Computed values

| Compound | Case | Functional | Remark | Lower limit of log10 of the uptake rate on TiN(100) over that on Si3N4 (150 °C) | Lower limit of log10 of the uptake rate on TiN(100) over that on Si3N4 (250 °C) | Lower limit of log10 of the uptake rate on TiN(100) over that on Si3N4 (350 °C) | Upper limit of log10 of the uptake rate on TiN(100) over that on Si3N4 (150 °C) | Upper limit of log10 of the uptake rate on TiN(100) over that on Si3N4 (250 °C) | Upper limit of log10 of the uptake rate on TiN(100) over that on Si3N4 (350 °C) |
|---|---|---|---|---|---|---|---|---|---|
| clean TiN(100) slab versus an a-Si3N4 slab with mixed termination (4.3 NH2 + 4.3 NH per nm²) | initial uptake of tricarbonyl(trimethylenemethane)ruthenium after the inhibitor pyridine (100 Pa; a full layer wherever it stays), precursor at 10 Pa | transition-state theory on optB88-vdW//r2SCAN+rVV10 (no better than guessing on published processes) | r2SCAN+rVV10 missed its lab check on sticking probabilities; first steps on ideal surfaces, not a film's selectivity; one patch of a glass that a learned potential made; the limits are for a further step that takes 1 s or no time; the slab has a lower form; this approach missed its lab check on selectivity; uptake on TiN(100) is rough | -20.7 | -19.3 | -18.3 | -8.9 | -6.2 | -5.5 |